The Va_Cu[0] defect in stannite ZnCu₂GeS₄ (32-atom simulation cell, with respect to the elemental phases) was studied in optB88-vdW (remark: doubtful: it includes the strain energy of another functional's geometry), where its formation enthalpy equals 0.56 eV.

A two-dimensional crystal of SnTaS₃Se (Pm) (number of layers: 2) was studied in r2SCAN+rVV10, where its DOS within ~0.2 eV of E_F equals 0.386 states/eV per atom.